Simulation summary

## the reaction SiH2OC(CH3)(CHC(CH3)(O))* → acac* + SiH2* on Ru(0001), acac: acetylacetonate
optB88-vdW//rev-vdW-DF2 results
remark: the same calculation in rev-vdW-DF2 missed its lab check
forward activation barrier from the adsorbed reactant: 0.59 eV